Calculated properties

Within r²SCAN+rVV10, Yb2Cl3 (space group C2/m) is found to have a magnetic moment per atom of 0.00 μ_B/atom.
Within r²SCAN, Ba₅Sr (space group P4/mmm, tetragonal) is found to have a magnetic moment per atom of 0.05 μ_B/atom.
Within r²SCAN+rVV10, Cs₂NaPuCl₆ (space group Fm3̄m, cubic) is found to have a magnetic moment per atom of 0.50 μ_B/atom.
Experimentally, Dy (P63/mmc) has a saturation moment per atom of 10.2 μB (extrapolated to 0 K). Within HSEsol, hcp Dy (space group P6₃/mmc, hexagonal) (remark: 4f moments left out) is found to have a magnetic moment per atom of 0.63 μ_B/atom.